Calculated properties

According to MACE-MPA-0 (machine-learned potential), rhombohedral LiO<sub>2</sub>Sm in R-3m has a single-crystal elastic constant C44 of 5.28 GPa and an isotropic Poisson ratio (VRH) of 0.377.

At the PBEsol level, PtCo2 in Fd-3m shows a single-crystal elastic constant C44 of 97.07 GPa, a highest spin moment of any atom of 1.773 μ_B, an isotropic Poisson ratio (VRH) of 0.349, a polycrystalline P-wave velocity of 4.986 km s⁻¹, an isotropic aggregate V<sub>S</sub> of 2.399 km s⁻¹ and a θ<sub>D</sub>^el of 350.4 K.

At the PET-MAD-S 1.6 (machine-learned potential) level, TaIr3Al2 in P4/mmm shows a single-crystal elastic constant C44 of 127.8 GPa, an isotropic Poisson ratio (VRH) of 0.264, a polycrystalline P-wave velocity of 4.966 km s⁻¹, an isotropic aggregate V<sub>S</sub> of 2.813 km s⁻¹ and a θ<sub>D</sub>^el of 383.4 K.

According to PET-OMat-S (machine-learned potential), tetragonal FeHf<sub>2</sub>In in P4/mmm has a single-crystal elastic constant C44 of 33.30 GPa, an isotropic Poisson ratio (VRH) of 0.361, a polycrystalline P-wave velocity of 3.702 km s⁻¹, an isotropic aggregate V<sub>S</sub> of 1.727 km s⁻¹ and a θ<sub>D</sub>^el of 217.5 K.

At the PET-OMat-S (machine-learned potential) level, rhombohedral S<sub>6</sub>SeSn<sub>4</sub>Te in R3m shows a single-crystal elastic constant C44 of 20.58 GPa, an isotropic Poisson ratio (VRH) of 0.232, a polycrystalline P-wave velocity of 3.770 km s⁻¹, an isotropic aggregate V<sub>S</sub> of 2.227 km s⁻¹ and a θ<sub>D</sub>^el of 248.0 K.

According to PET-MAD-S 1.6 (machine-learned potential), rhombohedral AgRu<sub>2</sub>Sn<sub>4</sub> in R-3m has a single-crystal elastic constant C44 of 48.84 GPa, an isotropic Poisson ratio (VRH) of 0.351, a polycrystalline P-wave velocity of 3.989 km s⁻¹, an isotropic aggregate V<sub>S</sub> of 1.910 km s⁻¹ and a θ<sub>D</sub>^el of 230.6 K.

According to MACE-MPA-0 (machine-learned potential), tetragonal LaOSe<sub>2</sub>Te in P4/nmm has a single-crystal elastic constant C44 of 16.71 GPa, an isotropic Poisson ratio (VRH) of 0.324, a polycrystalline P-wave velocity of 3.972 km s⁻¹, an isotropic aggregate V<sub>S</sub> of 2.027 km s⁻¹ and a θ<sub>D</sub>^el of 234.2 K.

According to PBEsol, cubic CoNi<sub>7</sub> in Fm-3m has a single-crystal elastic constant C44 of 152.0 GPa, a highest spin moment of any atom of 1.734 μ_B, an isotropic Poisson ratio (VRH) of 0.293, a polycrystalline P-wave velocity of 6.346 km s⁻¹, an isotropic aggregate V<sub>S</sub> of 3.435 km s⁻¹ and a θ<sub>D</sub>^el of 523.0 K.

At the MACE-MPA-0 (machine-learned potential) level, trigonal GaN<sub>6</sub>Sc<sub>4</sub>Y in P3m1 shows a single-crystal elastic constant C44 of 110.5 GPa, an isotropic Poisson ratio (VRH) of 0.229, a polycrystalline P-wave velocity of 8.299 km s⁻¹, an isotropic aggregate V<sub>S</sub> of 4.918 km s⁻¹ and a θ<sub>D</sub>^el of 714.4 K.

At the PET-MAD-S 1.6 (machine-learned potential) level, Ba3LiMg4 in P4/mmm shows a single-crystal elastic constant C44 of 13.21 GPa, an isotropic Poisson ratio (VRH) of 0.259, a polycrystalline P-wave velocity of 3.032 km s⁻¹, an isotropic aggregate V<sub>S</sub> of 1.730 km s⁻¹ and a θ<sub>D</sub>^el of 172.8 K.

According to SevenNet-0+D3(BJ) (machine-learned potential), trigonal Hf<sub>4</sub>S<sub>5</sub>Se<sub>5</sub>Ti in P3m1 has a single-crystal elastic constant C44 of 13.59 GPa and an isotropic Poisson ratio (VRH) of 0.262.

According to PET-OMat-S+D3(BJ) (machine-learned potential), rhombohedral I<sub>2</sub>Sr in R-3m has a single-crystal elastic constant C44 of 5.79 GPa and an isotropic Poisson ratio (VRH) of 0.278.

According to GFN1-xTB (tight binding), rhombohedral Al<sub>2</sub>BGa<sub>2</sub>P<sub>5</sub> in R3m has a single-crystal elastic constant C44 of 36.81 GPa, an isotropic Poisson ratio (VRH) of 0.291, a Vickers hardness predicted by an empirical model of 5.923 GPa, a polycrystalline P-wave velocity of 6.676 km s⁻¹, an isotropic aggregate V<sub>S</sub> of 3.624 km s⁻¹ and a θ<sub>D</sub>^el of 443.7 K.

At the PET-MAD-S 1.6 (machine-learned potential) level, tetragonal CaCl<sub>2</sub>I<sub>2</sub>Rb<sub>2</sub> in I4/mmm shows a single-crystal elastic constant C44 of 4.33 GPa, an isotropic Poisson ratio (VRH) of 0.271, a polycrystalline P-wave velocity of 2.884 km s⁻¹, an isotropic aggregate V<sub>S</sub> of 1.616 km s⁻¹ and a θ<sub>D</sub>^el of 158.7 K.

At the PET-OMat-S (machine-learned potential) level, NpB2 in P6/mmm shows a single-crystal elastic constant C44 of 304.8 GPa, an isotropic Poisson ratio (VRH) of 0.081, a polycrystalline P-wave velocity of 6.207 km s⁻¹, an isotropic aggregate V<sub>S</sub> of 4.192 km s⁻¹ and a θ<sub>D</sub>^el of 615.2 K.

According to LDA, rhombohedral AlInS<sub>2</sub> in R3m has a single-crystal elastic constant C44 of 32.95 GPa, an isotropic Poisson ratio (VRH) of 0.251, a polycrystalline P-wave velocity of 5.131 km s⁻¹, an isotropic aggregate V<sub>S</sub> of 2.959 km s⁻¹ and a θ<sub>D</sub>^el of 364.2 K.

At the PET-OMat-S (machine-learned potential) level, tetragonal Co<sub>9</sub>CuFe<sub>2</sub> in P4/mmm shows a single-crystal elastic constant C44 of 114.3 GPa, an isotropic Poisson ratio (VRH) of 0.320, a polycrystalline P-wave velocity of 5.681 km s⁻¹, an isotropic aggregate V<sub>S</sub> of 2.921 km s⁻¹ and a θ<sub>D</sub>^el of 436.9 K.

According to PET-OMat-S (machine-learned potential), tetragonal AlInNa<sub>2</sub>S<sub>4</sub> in I-4 (lattice fixed to that of Na<sub>2</sub>InAlSe<sub>4</sub>) has a single-crystal elastic constant C44 of 19.69 GPa, an isotropic Poisson ratio (VRH) of 0.186, a polycrystalline P-wave velocity of 4.006 km s⁻¹, an isotropic aggregate V<sub>S</sub> of 2.488 km s⁻¹ and a θ<sub>D</sub>^el of 264.5 K.

According to PBEsol+D3, cubic Ca<sub>3</sub>O<sub>4</sub>Pb in Pm-3m has a single-crystal elastic constant C44 of 58.20 GPa, an isotropic Poisson ratio (VRH) of 0.255, a polycrystalline P-wave velocity of 6.032 km s⁻¹, an isotropic aggregate V<sub>S</sub> of 3.461 km s⁻¹ and a θ<sub>D</sub>^el of 468.4 K.

At the PET-OMat-S (machine-learned potential) level, hexagonal CuPd<sub>6</sub>Sb<sub>2</sub> in P-62m shows a single-crystal elastic constant C44 of 48.53 GPa, an isotropic Poisson ratio (VRH) of 0.396, a polycrystalline P-wave velocity of 4.008 km s⁻¹, an isotropic aggregate V<sub>S</sub> of 1.663 km s⁻¹ and a θ<sub>D</sub>^el of 219.6 K.

According to PET-OMat-S (machine-learned potential), rhombohedral CsScSe<sub>2</sub> in R-3m has a single-crystal elastic constant C44 of 21.74 GPa, an isotropic Poisson ratio (VRH) of 0.257, a polycrystalline P-wave velocity of 3.777 km s⁻¹, an isotropic aggregate V<sub>S</sub> of 2.161 km s⁻¹ and a θ<sub>D</sub>^el of 230.6 K.

At the MACE-MPA-0 (machine-learned potential) level, tetragonal CdIn<sub>2</sub>Sc in P4/mmm shows a single-crystal elastic constant C44 of 33.46 GPa, an isotropic Poisson ratio (VRH) of 0.291, a polycrystalline P-wave velocity of 3.666 km s⁻¹, an isotropic aggregate V<sub>S</sub> of 1.992 km s⁻¹ and a θ<sub>D</sub>^el of 233.7 K.

At the SevenNet-0 (machine-learned potential) level, rhombohedral F<sub>6</sub>RbU in R-3 shows a single-crystal elastic constant C44 of 3.62 GPa, an isotropic Poisson ratio (VRH) of 0.292, a polycrystalline P-wave velocity of 2.082 km s⁻¹, an isotropic aggregate V<sub>S</sub> of 1.129 km s⁻¹ and a θ<sub>D</sub>^el of 139.9 K.

At the PET-OMat-S (machine-learned potential) level, tetragonal Ga<sub>4</sub>PdSc<sub>5</sub> in P4/mmm shows a single-crystal elastic constant C44 of 61.05 GPa, an isotropic Poisson ratio (VRH) of 0.323, a polycrystalline P-wave velocity of 4.834 km s⁻¹, an isotropic aggregate V<sub>S</sub> of 2.474 km s⁻¹ and a θ<sub>D</sub>^el of 310.2 K.